DFT results

compound; space group; case; method; a-axis lattice constant [Å]; b-axis lattice constant [Å]; c [Å]; mean dopant–neighbour distance over the 4 closest atoms [Å]; atomic volume change ΔΩ/Ω_0 [%]
monoclinic Na2Be2O3; P21/c; Ag substitutional on Na, 1-in-8 replacement; r2SCAN; 4.923; 5.231; 5.342; 2.335; 1.404